Calculated properties

Formula	Space group	Case	Theory	Remark	Result
orthorhombic Cd4S2TeSe	Pmm2	Sb replacing Se, 1 in 4	DFT-PBEsol	doubtful: the moment doesn't fit the electron count, so bands are partly filled on this k-mesh	net μ_spin per cell 0.777 Bohr magnetons; highest spin magnetic moment among all atomic sites 0.158 Bohr magnetons
tetragonal chromium(III) nitride	I4/mmm	neutral Cr monovacancy, 32-atom cell	AM05	-	net μ_spin per cell 2.163 Bohr magnetons; highest spin magnetic moment among all atomic sites 2.116 Bohr magnetons
tetragonal InBN2	P-4m2	Cd replacing In, 1 in 8	BLYP	doubtful: the moment doesn't fit the electron count, so bands are partly filled on this k-mesh	net μ_spin per cell 0.811 Bohr magnetons; highest spin magnetic moment among all atomic sites 0.121 Bohr magnetons
Y2Si2O7	P21/m	Ba substituting for Y, 1 in 8	DFT (LDA)	-	net μ_spin per cell 1 Bohr magnetons; highest spin magnetic moment among all atomic sites 0.370 Bohr magnetons
orthorhombic potassium manganese telluride (K2MnTe2)	Ibam	Sb replacing Te, 25% Sb	DFT-PBE	-	net μ_spin per cell 9 Bohr magnetons; highest spin magnetic moment among all atomic sites 3.916 Bohr magnetons
T2-MgAl2C2	-	P replacing C, 8.33% P	PBE+D3(BJ)	doubtful	net μ_spin per cell 0.114 Bohr magnetons; highest spin magnetic moment among all atomic sites 0.002 Bohr magnetons
WO3	Pm-3m	neutral H interstitial, 32-atom cell	DFT-PBEsol	-	net μ_spin per cell 0.974 Bohr magnetons
TaNbCo4	F-43m	neutral Nb-on-Co antisite, 24-atom cell	DFT-PBEsol	doubtful	net μ_spin per cell 0.003 Bohr magnetons; highest spin magnetic moment among all atomic sites 0.001 Bohr magnetons